[r2SCAN] amorphous Ge40Se40S20 (remark: a learned potential made the glass): static dielectric constant ε0 = 12.3
[r2SCAN] amorphous La51Si40Al9 oxide (remark: a learned potential made the glass): static dielectric constant ε0 = 14.4
[r2SCAN] AlTiZrHfOx glass (Al:Ti:Zr:Hf = 29:27:25:19) (remark: a learned potential made the glass): static dielectric constant ε0 = 18.6
[r2SCAN] ZnGaInSnOx glass (Zn:Ga:In:Sn = 53:18:18:11) (remark: a learned potential made the glass): static dielectric constant ε0 = 13.9
[r2SCAN] Ge–Sb–Te–Se glass (49 at.% Ge, 6 at.% Sb, 18 at.% Te and 27 at.% Se) (remark: a learned potential made the glass): static dielectric constant ε0 = 27.1
[r2SCAN] ZnInGaSnOx glass (Zn:In:Ga:Sn = 70:13:10:7) (remark: a learned potential made the glass): static dielectric constant ε0 = 13.0
[r2SCAN] tantalum tellurium oxide glass (Ta/(Ta+Te) = 0.11) (remark: a learned potential made the glass): static dielectric constant ε0 = 26.5
[r2SCAN] TaAlHfOx glass (Ta:Al:Hf = 57:22:21) (remark: a learned potential made the glass): static dielectric constant ε0 = 16.8
[r2SCAN] hafnium titanium tantalum oxide glass (Ti/(Hf+Ti+Ta) = 0.09, Ta/(Hf+Ti+Ta) = 0.05) (remark: a learned potential made the glass): static dielectric constant ε0 = 19.6
[r2SCAN] HfSrAlOx glass (Hf:Sr:Al = 58:30:12) (remark: a learned potential made the glass): static dielectric constant ε0 = 14.8
[r2SCAN] AlTaMgOx glass (Al:Ta:Mg = 50:30:20) (remark: a learned potential made the glass): static dielectric constant ε0 = 12.7
[r2SCAN] AlZrHfOx glass (Al:Zr:Hf = 56:25:19) (remark: a learned potential made the glass): static dielectric constant ε0 = 13.2
[r2SCAN] amorphous As40Ga27Se33 (remark: a learned potential made the glass): static dielectric constant ε0 = 14.7
[r2SCAN] amorphous In63Zn19Ga18 oxide (remark: a learned potential made the glass): static dielectric constant ε0 = 15.1
[r2SCAN] Ge–Te–Se glass (21 at.% Ge, 11 at.% Te and 68 at.% Se) (remark: a learned potential made the glass): static dielectric constant ε0 = 9.15
[r2SCAN] AlSiMgOx glass (Al:Si:Mg = 53:35:12) (remark: a learned potential made the glass): static dielectric constant ε0 = 7.15
[r2SCAN] In–Sb–Se glass (16 at.% In, 11 at.% Sb and 73 at.% Se) (remark: a learned potential made the glass): static dielectric constant ε0 = 19.4
[r2SCAN] Hf-La-O-N glass (cation ratio Hf:La = 77:23, N/(N+O) = 0.3) (remark: a learned potential made the glass): static dielectric constant ε0 = 23.5
[r2SCAN] GeInSnZnOx glass (Ge:In:Sn:Zn = 30:29:29:12) (remark: a learned potential made the glass): static dielectric constant ε0 = 12.3
[r2SCAN] Hf-Si-Zr-O-N glass (cation ratio Hf:Si:Zr = 64:27:9, N/(N+O) = 0.06) (remark: a learned potential made the glass): static dielectric constant ε0 = 13.5
[r2SCAN] Sb–Se glass (13 at.% Sb and 87 at.% Se) (remark: a learned potential made the glass): static dielectric constant ε0 = 13.0
[r2SCAN] Si₀.₄₄₃C₀.₁₃₉N₀.₄₁₈:H glass (21 at.% H, 2.278 g/cm3) (remark: a learned potential made the glass): static dielectric constant ε0 = 6.84
[r2SCAN] amorphous Ga41Sn38Zn21 oxide (remark: a learned potential made the glass): static dielectric constant ε0 = 13.9
[r2SCAN] Ga/Sn-doped In₂O₃ glass (16 cation % Ga and 7 cation % Sn) (remark: a learned potential made the glass): static dielectric constant ε0 = 15.2